{"formula": "wurtzite GaN", "sg": "P63mc", "case": "Be on Ga's site next to Ca on Ga's site, charge -1, spin 1/2, about C1 symmetry, nucleus: N with 1 Be at 1.80 Å, 2 Ga at 1.96 to 1.98 Å and 1 Ca at 2.25 Å, with the most spin", "xc": "r2SCAN on HSE06 geometries", "remark": "in a test radical the isotropic part was over 25% off the all-electron value", "isotropic ¹⁴N hyperfine coupling a [MHz]": 51.9, "axial ¹⁴N hyperfine coupling b (A∥ = a + 2b) [MHz]": 35.2}